Computed values

Crystal & Case & Theory & Remark & ΔE$_{ads}$ before reaction (negative if bound) [eV] & E(product) − E(separated reactants) [eV] \\
\hline
clean Si(001)-(2×1) surface with a nearby Ga atom in the nearest equivalent top site without a bond to the reaction site & reaction Si2H6(g) → Si2H5* + H* (dissociative adsorption) at the two atoms of one dimer (bare Si and bare Si), 2.36 nm² slab cell & HSE06-D3(BJ)//r2SCAN+rVV10 & not checked against measurements & -0.76 & -2.74 \\